{"formula": "Sc4Ir2Al", "sg": "R-3m", "xc": "r2SCAN", "atomic volume [Å3/atom]": 19.2}
{"formula": "CaIrIn6", "sg": "P4/mmm", "xc": "r2SCAN", "atomic volume [Å3/atom]": 25.1}
{"formula": "Fr2Cd2S3", "sg": "C2/m", "xc": "r2SCAN+rVV10", "atomic volume [Å3/atom]": 31.7}
{"formula": "Ti4TaB6", "sg": "Cmmm", "xc": "r2SCAN", "atomic volume [Å3/atom]": 10.1}